Crystal  Method  Energy at the step's foot relative to the terrace [eV]
a single Ir adatom at a close-packed step of V(110)  DFT (PBEsol)  -0.753
single palladium adatom at an A-type step, with its square microfacet, on Ag(111)  DFT (PBEsol)  -0.866